Relaxed structures from a DFT study of O on As's site next to interstitial H in GaAs (F-43m)

They can include metastable forms, forms that only their symmetry keeps from distorting, and reference structures, such as a clean host or a free molecule. Many lattices were held, and may come from another functional. Learned potentials proposed many of the starting structures, and made any amorphous part.

A supercell with the defect (31 As, 32 Ga, 1 H and 1 O atoms), relaxed in r2SCAN:
65
Lattice="0 0 -11.3358 11.3362 0 0 0 -11.3362 0" pbc="T T T"
Ga 5.718 -11.306 -11.305
Ga 2.862 -8.442 -11.308
As 1.411 -4.127 -10.023
As 10.031 -1.415 -10.024
As 1.483 -9.886 -9.888
As 7.132 -9.898 -9.898
As 9.949 -7.076 -9.933
As 4.268 -7.03 -9.901
As 7.093 -4.224 -9.935
As 4.288 -1.357 -9.883
Ga 2.865 -11.306 -8.452
Ga 5.679 -8.481 -8.491
Ga 11.332 -8.514 -8.508
Ga 8.491 -5.677 -8.534
Ga 2.817 -5.592 -8.544
Ga 5.666 -2.832 -8.504
Ga 11.329 -2.83 -8.512
Ga 8.564 -0.016 -8.542
As 9.944 -9.946 -7.078
As 1.432 -7.105 -7.116
As 7.093 -7.08 -7.077
As 9.905 -4.265 -7.118
As 4.235 -4.224 -7.077
As 1.418 -1.414 -7.085
As 7.069 -1.404 -7.101
As 4.272 -9.898 -7.038
Ga 8.487 -8.543 -5.683
Ga 5.636 -5.677 -5.68
Ga 11.305 -5.73 -5.729
Ga 8.46 -2.856 -5.711
Ga 2.825 -8.529 -5.606
Ga 2.796 -2.836 -5.641
Ga 0.002 -0.033 -5.634
Ga 5.628 -0.016 -5.606
As 9.899 -7.124 -4.271
As 1.363 -4.322 -4.326
As 7.052 -4.265 -4.266
As 9.874 -1.472 -4.297
As 7.092 -9.945 -4.226
As 4.237 -7.076 -4.222
As 1.426 -10.011 -4.144
As 4.146 -1.415 -4.139
Ga 8.441 -5.73 -2.865
Ga 11.233 -2.97 -2.937
Ga 5.662 -8.513 -2.839
Ga 11.329 -8.514 -2.841
Ga 2.796 -5.634 -2.838
Ga 5.658 -2.83 -2.841
Ga 8.536 -0.034 -2.833
Ga 2.769 -0.056 -2.513
H 0.828 -2.176 -2.006
As 9.845 -4.322 -1.471
As 10.026 -10.011 -1.408
As 4.282 -9.885 -1.352
As 1.415 -7.082 -1.419
As 7.054 -7.105 -1.402
As 4.147 -4.127 -1.423
As 7.085 -1.415 -1.417
O 1.932 -0.885 -0.902
Ga 2.764 -2.504 -0.07
Ga 0.322 -0.057 -0.066
Ga 8.564 -8.529 -0.01
Ga 5.626 -5.593 -0.017
Ga 11.332 -5.634 -0.037
Ga 8.529 -2.836 -0.038

A supercell with the defect (31 As, 32 Ga, 1 H and 1 O atoms), relaxed in HSE06:
65
Lattice="0 0 -11.3358 11.3362 0 0 0 -11.3362 0" pbc="T T T"
Ga 5.718 -11.308 -11.304
Ga 2.864 -8.443 -11.307
As 1.413 -4.127 -10.025
As 10.034 -1.413 -10.024
As 1.484 -9.884 -9.885
As 7.131 -9.898 -9.899
As 9.949 -7.077 -9.934
As 4.27 -7.029 -9.902
As 7.093 -4.223 -9.938
As 4.285 -1.36 -9.886
Ga 2.867 -11.308 -8.452
Ga 5.679 -8.483 -8.491
Ga 11.333 -8.512 -8.506
Ga 8.491 -5.677 -8.536
Ga 2.817 -5.593 -8.545
Ga 5.666 -2.834 -8.505
Ga 11.331 -2.832 -8.51
Ga 8.565 -0.017 -8.543
As 9.944 -9.945 -7.078
As 1.434 -7.104 -7.116
As 7.092 -7.08 -7.079
As 9.903 -4.265 -7.119
As 4.234 -4.222 -7.078
As 1.418 -1.414 -7.085
As 7.068 -1.403 -7.103
As 4.272 -9.899 -7.039
Ga 8.487 -8.543 -5.683
Ga 5.635 -5.677 -5.68
Ga 11.304 -5.729 -5.729
Ga 8.458 -2.856 -5.712
Ga 2.824 -8.531 -5.607
Ga 2.797 -2.834 -5.638
Ga 0.001 -0.034 -5.633
Ga 5.628 -0.017 -5.606
As 9.898 -7.123 -4.272
As 1.365 -4.325 -4.328
As 7.05 -4.263 -4.266
As 9.874 -1.473 -4.298
As 7.093 -9.946 -4.226
As 4.237 -7.077 -4.222
As 1.426 -10.011 -4.144
As 4.143 -1.411 -4.135
Ga 8.441 -5.728 -2.867
Ga 11.234 -2.976 -2.939
Ga 5.665 -8.512 -2.838
Ga 11.33 -8.512 -2.84
Ga 2.797 -5.635 -2.837
Ga 5.658 -2.831 -2.839
Ga 8.538 -0.035 -2.833
Ga 2.765 -0.053 -2.506
H 0.831 -2.182 -2.008
As 9.844 -4.324 -1.47
As 10.026 -10.011 -1.407
As 4.284 -9.884 -1.35
As 1.416 -7.083 -1.419
As 7.055 -7.104 -1.401
As 4.143 -4.126 -1.421
As 7.086 -1.415 -1.417
O 1.921 -0.884 -0.906
Ga 2.756 -2.498 -0.075
Ga 0.323 -0.052 -0.064
Ga 8.564 -8.531 -0.01
Ga 5.626 -5.592 -0.018
Ga 11.333 -5.635 -0.037
Ga 8.533 -2.835 -0.038

A supercell with the defect (31 As, 32 Ga, 1 H and 1 O atoms), relaxed in PBEsol:
65
Lattice="0 0 -11.3358 11.3362 0 0 0 -11.3362 0" pbc="T T T"
Ga 5.717 -11.308 -11.303
Ga 2.862 -8.44 -11.308
As 1.407 -4.124 -10.028
As 10.033 -1.413 -10.027
As 1.484 -9.885 -9.887
As 7.131 -9.897 -9.898
As 9.949 -7.075 -9.933
As 4.269 -7.028 -9.901
As 7.092 -4.223 -9.939
As 4.284 -1.361 -9.887
Ga 2.868 -11.308 -8.453
Ga 5.679 -8.481 -8.491
Ga 11.328 -8.516 -8.507
Ga 8.49 -5.675 -8.537
Ga 2.813 -5.589 -8.549
Ga 5.667 -2.834 -8.504
Ga 11.33 -2.828 -8.51
Ga 8.563 -0.018 -8.545
As 9.943 -9.95 -7.078
As 1.43 -7.102 -7.122
As 7.093 -7.078 -7.078
As 9.903 -4.262 -7.119
As 4.231 -4.223 -7.078
As 1.417 -1.413 -7.085
As 7.07 -1.403 -7.1
As 4.273 -9.897 -7.04
Ga 8.486 -8.546 -5.685
Ga 5.634 -5.676 -5.681
Ga 11.299 -5.731 -5.731
Ga 8.465 -2.852 -5.705
Ga 2.825 -8.525 -5.611
Ga 2.797 -2.835 -5.64
Ga 0.003 -0.034 -5.63
Ga 5.625 -0.018 -5.607
As 9.897 -7.126 -4.273
As 1.361 -4.324 -4.331
As 7.051 -4.262 -4.267
As 9.888 -1.478 -4.282
As 7.092 -9.95 -4.227
As 4.237 -7.075 -4.222
As 1.431 -10.006 -4.149
As 4.143 -1.413 -4.137
Ga 8.438 -5.731 -2.871
Ga 11.253 -2.977 -2.917
Ga 5.663 -8.516 -2.842
Ga 11.33 -8.514 -2.84
Ga 2.796 -5.633 -2.84
Ga 5.66 -2.828 -2.841
Ga 8.54 -0.034 -2.831
Ga 2.767 -0.051 -2.515
H 0.875 -2.217 -1.959
As 9.839 -4.324 -1.473
As 10.021 -10.006 -1.403
As 4.283 -9.884 -1.35
As 1.415 -7.082 -1.42
As 7.048 -7.102 -1.404
As 4.142 -4.124 -1.427
As 7.085 -1.413 -1.417
O 1.916 -0.884 -0.918
Ga 2.753 -2.502 -0.081
Ga 0.319 -0.05 -0.067
Ga 8.559 -8.524 -0.009
Ga 5.621 -5.589 -0.021
Ga 11.331 -5.633 -0.039
Ga 8.53 -2.835 -0.038

A supercell with the defect (31 As, 32 Ga, 1 H and 1 O atoms), relaxed in RPBE:
65
Lattice="0 0 -11.3358 11.3362 0 0 0 -11.3362 0" pbc="T T T"
Ga 5.714 -11.309 -11.302
Ga 2.861 -8.44 -11.309
As 1.407 -4.124 -10.03
As 10.03 -1.41 -10.031
As 1.48 -9.88 -9.883
As 7.13 -9.897 -9.897
As 9.948 -7.076 -9.931
As 4.268 -7.026 -9.902
As 7.091 -4.222 -9.941
As 4.283 -1.37 -9.888
Ga 2.809 -5.585 -8.553
Ga 2.868 -11.309 -8.457
Ga 5.676 -8.481 -8.494
Ga 11.326 -8.515 -8.502
Ga 8.487 -5.675 -8.539
Ga 5.671 -2.835 -8.499
Ga 11.328 -2.826 -8.511
Ga 8.563 -0.022 -8.548
As 9.941 -9.954 -7.077
As 1.434 -7.101 -7.123
As 7.09 -7.077 -7.08
As 9.901 -4.259 -7.121
As 4.23 -4.222 -7.08
As 1.417 -1.412 -7.087
As 7.077 -1.402 -7.094
As 4.273 -9.897 -7.04
Ga 8.481 -8.548 -5.69
Ga 5.631 -5.675 -5.684
Ga 11.297 -5.731 -5.738
Ga 8.478 -2.848 -5.693
Ga 2.823 -8.523 -5.612
Ga 2.795 -2.833 -5.642
Ga 0.004 -0.033 -5.629
Ga 5.623 -0.022 -5.608
As 9.891 -7.122 -4.279
As 1.364 -4.329 -4.335
As 7.049 -4.258 -4.27
As 9.911 -1.48 -4.26
As 1.427 -9.999 -4.154
As 7.093 -9.954 -4.229
As 4.239 -7.076 -4.223
As 4.138 -1.409 -4.141
Ga 8.432 -5.73 -2.873
Ga 11.276 -2.987 -2.894
Ga 5.669 -8.514 -2.844
Ga 11.325 -8.505 -2.845
Ga 2.797 -5.635 -2.842
Ga 5.658 -2.825 -2.843
Ga 8.54 -0.034 -2.831
Ga 2.769 -0.036 -2.533
H 0.92 -2.299 -1.914
As 9.835 -4.329 -1.47
As 10.015 -10 -1.407
As 4.288 -9.879 -1.353
As 1.414 -7.081 -1.42
As 7.047 -7.1 -1.4
As 4.14 -4.124 -1.428
As 7.083 -1.412 -1.417
O 1.917 -0.861 -0.917
Ga 2.744 -2.51 -0.09
Ga 0.301 -0.037 -0.066
Ga 8.558 -8.523 -0.012
Ga 5.617 -5.585 -0.025
Ga 11.329 -5.635 -0.036
Ga 8.528 -2.833 -0.039
